| Compound | Symmetry | Case | Theory | Ionization potential (IP) [eV] |
|---|---|---|---|---|
| vacancy-ordered double perovskite Cs2PbCl6 | Fm-3m | (110) surface, 15.3 Å film | PW91 | 7.34 |
| rutile-type MgH2(100) slab | - | 13.5 Å film | PBE+D3(BJ) | 6.01 |